First-principles data

Within HSE06 on r2SCAN geometries, a Zn atom (bonded to 4 O; 3.67 Å from the defect) at interstitial H (charge +1; as a hydroxyl; nearest metals In at 2.4 Å, In at 2.7 Å, Zn at 2.8 Å, Ga at 2.8 Å and In at 2.9 Å) in amorphous InGaZnO4 (remark: such values missed their lab check; a learned potential made the glass) is found to have a zinc-67 quadrupolar coupling C_Q of 20.1 MHz.